DFT results

K2SrThSe4 (space group P2/m) by HSE06 => theoretical largest energy gap near the Fermi level 2.813 eV, theoretical gap between the highest occupied and lowest unoccupied levels 2.813 eV
In$_5$NP$_4$ (space group #82), neutral antisite In on the P sublattice, periodic cell with 30 atoms by r²SCAN+rVV10 => theoretical largest energy gap near the Fermi level 0.224 eV, theoretical gap between the highest occupied and lowest unoccupied levels 0.120 eV
SnLa$_2$CaO$_6$ (space group #148), Nb dopant on a Sn site, 1 out of 4 by HSE06 => theoretical largest energy gap near the Fermi level 3.373 eV, theoretical gap between the highest occupied and lowest unoccupied levels 2.134 eV, total spin magnetic moment of the cell 1 μB, largest atomic spin magnetic moment 0.655 μB
Ga$_3$NP$_2$ (space group #119), neutral antisite N on the P sublattice, periodic cell with 30 atoms by HSE06 => theoretical largest energy gap near the Fermi level 1.103 eV, theoretical gap between the highest occupied and lowest unoccupied levels 1.103 eV